DFT results

r²SCAN+U predicts that O6TiV2 (P2_1, no. 4) (remark: the magnetic order is undecided) has a maximum atomic magnetic moment μ_max of 0.82 μ_B, a saturation magnetisation μ_0M_s of 0.26 T and an energy change from FM to the most stable non-FM ordering of 0.0 meV per magnetic atom. PBEsol, with HSE06's band energies gives HgMgP4Si2 (I-4, no. 82) (carriers: both) a percentage of n-type resistivity due to acoustic-phonon scattering, rounded to the nearest 5% of 10 %, a DOS effective mass m*_d of electrons with HSE06 band energies of 0.57 m_0, a p-type weighted mobility μ_p(m_d*/m_0)^(3/2) of 74 cm²/Vs, a hole transport relaxation time τ_h of 31 fs, an absolute value of the Seebeck coefficient S at p = 10¹⁸ cm⁻³ (p-type, same model) of 510 μV/K and a m*_DOS,h (HSE06 bands) of 1.09 m_0. r²SCAN predicts that KMoO3 (Pm-3m, no. 221) has a resistivity–mean free path product of 14.1 10⁻¹⁶ Ω m², a (ρλ)_min (best transport axis) of 14.1 10⁻¹⁶ Ω m², a product of bulk resistivity and mean free path along the least favourable axis of 14.1 10⁻¹⁶ Ω m² and a net transport spin polarization along the majority-spin direction of 4 %. Boltzmann equation in the hybrid HSE06 predicts that AlNb3O6 (P6322) (temperature: 300) has an orientationally averaged κ_ph at T = 300 K from the BTE with HSE06 force constants of 23.08 W/m-K, a smallest eigenvalue of the HSE06 κ_l tensor at 300 K of 12.6 W/m-K, a lattice thermal conductivity anisotropy ratio κ_max/κ_min at 300 K (BTE, HSE06) of 2.24, an average phonon linewidth as a percentage of frequency at 300 K from a BTE calculation at the HSE06 level of 0.74 % and a ratio of coherences' conductivity κ_C to total lattice thermal conductivity at 300 K (Boltzmann equation, HSE06) of 1.86 %.